Simulation summary

With rev-vdW-DF2, we obtain for HT-CuCN (R3m, no. 160) (in the AgCN lattice) an effective mass of electrons of 0.77 m0. With rev-vdW-DF2, we obtain for C4H4N8O2 (P21/c) (at 6 GPa) a theoretical smallest valence-to-conduction band gap at the same k-point of 2.053 eV. Calculations on Ru2AgNiAl4 (P4mm, no. 99) with r²SCAN yield a N(E) within ~0.2 eV of E_F of 0.439 states/eV per atom, a Hill shear modulus of 85.94 GPa, a Young's modulus (Voigt–Reuss–Hill average) of 219.0 GPa, a c11 of 284.1 GPa, a c12 of 107.0 GPa and a c13 of 121.4 GPa. Calculations on C13H11Br2N2Sb (Cm, no. 8) ((001) plane strained biaxially by +1.6%) with HSE06 yield an effective mass of electrons of 3.21 m0. With PET-OMat-S (machine-learned potential), we obtain for CaPuO4 (R-3m) a c44 of 77.31 GPa, a polycrystalline Poisson's ratio ν (Hill average) of 0.334, a v_L (polycrystal) of 5.051 km s⁻¹, a polycrystalline shear wave velocity of 2.522 km s⁻¹ and a Debye temperature Θ_D from the average sound velocity of 359.5 K. Calculations on Ge3Cl2Br4 (P-3m1, no. 164) ((0001) plane strained biaxially by +1.2%) with rev-vdW-DF2 yield a theoretical E_gap of 2.19 eV. With PBEsol, we obtain for KUCuTe3 (Cmcm, no. 63) a min. optical phonon freq. at Γ (imag. as negative) of 24.19 cm⁻¹. Calculations on Ni12AlAs3 (P4/mmm) with PBEsol+DMFT yield a largest screened d-shell local moment in the paramagnetic phase of 0.109 μ_B, a max. d-shell μ_inst of 1.008 μ_B and a QP mass enhancement of 1.487. Calculations on Cu5Al2 (I4/mmm) (at 2.5 GPa) with PBEsol yield a theoretical E_gap of 0.00 eV. With PBEsol, we obtain for CsEuTe2 (P63/mmc) (-2.4% uniaxial strain along [0001]) a cell length a of 4.647 Å, a c of 17.03 Å, a calculated density of 5.631 g/cm^3, an average nearest-neighbour interatomic distance of 3.296 Å, a minimum first-shell coordination distance d_min of Cs of 3.747 Å and a distance from Cs to its farthest first-shell neighbor of 3.747 Å. With LDA, we obtain for CdS (P63mc, no. 186) a theoretical E_gap of 0.90 eV. When CdS (zincblende, F-43m) is measured, the band gap is 2.4 eV (300 K, direct). Calculations on a sheet of SnInBiTe4 (+3% uniaxial strain along a shortest lattice vector) with PBEsol (remark: doubtful) yield an ionization potential (IP) of 5.07 eV.